{"formula": "glassy Hf2Si2O5N2", "case": "reaction Si-O + HBr → Si-Br + H-O of one molecule with one Si-O bond, at one 1.6 Å bond picked for a low transition state and for a low product, with the attacked Si bonded to 3 O and 1 N, and the leaving O to 1 Si and 1 Hf at an angle of 137° to the bond", "xc": "r²SCAN+rVV10", "remark": "barely checked against measurements; a learned potential made the glass; probably about 0.2 eV too low, to judge by coupled cluster on molecules; the search is unsure in glasses with a metal; the highest of 2 saddles; the attacked bond doesn't fully break", "energy of the transition state with respect to the separated reactants (free molecule and glass) [eV]": 0.82}
{"formula": "SiO2 (amorphous, low density)", "case": "reaction Si-O + NH3 → Si-NH2 + H-O of one molecule with one Si-O bond, for cleavage of one 1.63 Å bond selected for a low transition-state energy, where the attacked Si has 4 O neighbors and the departing O has 2 Si neighbors, with an Si–O–Si angle of 125°", "xc": "r²SCAN+rVV10", "remark": "barely checked against measurements; the glass is a bond-switching model; probably about 0.2 eV too low, to judge by coupled cluster on molecules", "energy of the transition state with respect to the separated reactants (free molecule and glass) [eV]": 0.63, "reaction barrier measured from the molecule's most stable state beside the bond [eV]": 1.48}
{"formula": "glassy ZrSiO4", "case": "reaction Zr-O + NH3 → Zr-NH2 + H-O of one molecule with one Zr-O bond, at one 1.93 Å bond selected for low transition-state and product energies, attacked Zr coordinated by 7 O, leaving O by 2 Zr, Zr–O–Zr angle 116°", "xc": "r²SCAN on r²SCAN+rVV10 geometries", "remark": "barely checked against measurements; a learned potential made the glass; other bonds change too; probably about 0.2 eV too low, to judge by coupled cluster on molecules; the search is unsure in glasses with a metal; the attacked bond doesn't fully break", "energy of the transition state with respect to the separated reactants (free molecule and glass) [eV]": 0.32, "reaction barrier measured from the molecule's most stable state beside the bond [eV]": 0.85}
{"formula": "SiOₓ glass (x = 1.75, simulated as Si40O70)", "case": "reaction Si-Si + HCl → Si-Cl + H-Si of one molecule with one Si-Si bond, one bond selected for low TS energy, r = 2.35 Å, CN(attacked Si) = 3 O + 1 Si, CN(leaving Si) = 3 O + 1 Si, angles to the bond at the leaving atom 105°, 112° and 116°", "xc": "r²SCAN on r²SCAN+rVV10 geometries", "remark": "barely checked against measurements; the glass is a bond-switching model; other bonds change too; probably about 0.2 eV too low, to judge by coupled cluster on molecules", "energy of the transition state with respect to the separated reactants (free molecule and glass) [eV]": 1.19, "reaction barrier measured from the molecule's most stable state beside the bond [eV]": 1.42}
{"formula": "OH-containing amorphous SiO2 (OH/Si molar ratio 1/6, cell composition Si36O75H6)", "case": "reaction Si-OH + H2S → Si-SH + H2O of one molecule with one Si-OH bond, for a single site chosen for its low-energy transition state, bond length 1.61 Å, the Si under attack bound to 4 O and the departing O to 1 H and 1 Si at 125° to that bond", "xc": "rev-vdW-DF2 on r²SCAN+rVV10 geometries", "remark": "barely checked against measurements; the glass is a bond-switching model; probably about 0.2 eV too low, to judge by coupled cluster on molecules; the highest of 2 saddles", "energy of the transition state with respect to the separated reactants (free molecule and glass) [eV]": 1.20, "reaction barrier measured from the molecule's most stable state beside the bond [eV]": 1.53}
{"formula": "amorphous Si3N4 slab bearing 4.3 NH2 and 4.3 NH per square nanometer of surface", "case": "etch step (*N)2(*NH)Si(NH2) + HCl(g) → (*N)2(*NH)SiCl + NH3(g) (HCl replacing NH2), at the Si atom initially coordinated to four N atoms at 1.71, 1.71, 1.81 and 1.85 Å, breaking the 1.71 Å bond, 1.16 nm² supercell", "xc": "rev-vdW-DF2//r²SCAN+rVV10", "remark": "r2SCAN+rVV10 missed its lab check on barriers; a higher saddle may lie on the way; its edge-sharing tetrahedra may be unusually reactive; one patch of a glass that a learned potential made; one site of one small amorphous model; the saddle covers only a later part of the step; the surface is metastable, as it has a lower form", "transition-state energy relative to the separated reactants [eV]": 0.39}
{"formula": "glassy WO3", "case": "reaction W-O + HF → W-F + H-O of one molecule with one W-O bond, one representative site, d(W–O) = 1.93 Å, ∠W–O–W = 109°, attacked W bound to 6 O, leaving O to 2 W", "xc": "rev-vdW-DF2 on r²SCAN+rVV10 geometries", "remark": "barely checked against measurements; a learned potential made the glass; its cells are open ones, with large voids; probably about 0.2 eV too low, to judge by coupled cluster on molecules; the search is unsure in glasses with a metal; the attacked bond doesn't fully break", "energy of the transition state with respect to the separated reactants (free molecule and glass) [eV]": 0.44, "reaction barrier measured from the molecule's most stable state beside the bond [eV]": 0.83}
{"formula": "hydrogenated amorphous silicon-carbon alloy (a-SiC:H) with 42 at.% H (model composition Si40C44H60)", "case": "reaction Si-CH3 + H2S → Si-SH + CH4 of one molecule with one Si-CH3 bond, at a representative 1.88 Å Si–C bond, with the attacked Si coordinated by 4 C, and the leaving C by 3 H and 1 Si at 106°, 108° and 120° to that bond", "xc": "rev-vdW-DF2 on r²SCAN+rVV10 geometries", "remark": "barely checked against measurements; the glass is a bond-switching model; probably about 0.2 eV too low, to judge by coupled cluster on molecules", "energy of the transition state with respect to the separated reactants (free molecule and glass) [eV]": 2.06, "reaction barrier measured from the molecule's most stable state beside the bond [eV]": 1.55}
{"formula": "fluorinated wurtzite ZnO(10-10), with 11.9 F per nm²", "case": "ligand transfer F* + B(OCH3)3 → OCH3* + BF(OCH3)2, which hands OCH3 to a top Zn atom (originally bonded to 4 F and 1 O), 1.34 nm² cell", "xc": "RPBE//r²SCAN+rVV10", "remark": "r2SCAN+rVV10 missed its lab check on barriers; a higher saddle may lie on the way; a lower path may exist; the saddle covers only a later part of the step; the surface is metastable, as it has a lower form", "transition-state energy relative to the separated reactants [eV]": 1.38}
{"formula": "Si40O40N18C10H14 model of amorphous SiOCN with 11 at.% hydrogen", "case": "reaction Si-C + CH3OH → Si-OCH3 + H-C of one molecule with one Si-C bond, for one 1.91 Å bond picked to give a low-energy transition state, where C bonded to 4 Si (at 106°, 107° and 122° to the bond) is displaced from Si bonded to 1 O and 3 C", "xc": "r²SCAN on r²SCAN+rVV10 geometries", "remark": "barely checked against measurements; the glass is a bond-switching model; probably about 0.2 eV too low, to judge by coupled cluster on molecules", "energy of the transition state with respect to the separated reactants (free molecule and glass) [eV]": 1.47, "reaction barrier measured from the molecule's most stable state beside the bond [eV]": 1.72}
{"formula": "hydrogen-free silicon oxycarbide glass with 9 atomic percent carbon (simulated as Si42C10O64)", "case": "reaction Si-O + H2S → Si-SH + H-O of one molecule with one Si-O bond, one bond chosen for a low TS, 1.68 Å long, coordination 3 O + 1 C at the attacked Si and 2 Si at the leaving O, angle at that O 125°", "xc": "PBE0-D3(BJ) on r²SCAN+rVV10 geometries", "remark": "barely checked against measurements; the glass is a bond-switching model; probably about 0.2 eV too low, to judge by coupled cluster on molecules", "energy of the transition state with respect to the separated reactants (free molecule and glass) [eV]": 0.42, "reaction barrier measured from the molecule's most stable state beside the bond [eV]": 0.95}
{"formula": "PSG with a cation fraction P/(P + Si) of 1/9 (model Si32P4O74)", "case": "reaction P=O + H2 → P(H)-OH of one molecule with one P=O bond, at one 1.45 Å bond chosen for a low-energy saddle point, where the P under attack has 4 O neighbours and the O of the double bond has 1 P", "xc": "r²SCAN on r²SCAN+rVV10 geometries", "remark": "barely checked against measurements; the glass is a bond-switching model; other bonds change too; probably about 0.2 eV too low, to judge by coupled cluster on molecules; the highest of 2 saddles; a higher saddle may lie on the way", "energy of the transition state with respect to the separated reactants (free molecule and glass) [eV]": 1.76, "reaction barrier measured from the molecule's most stable state beside the bond [eV]": 1.51}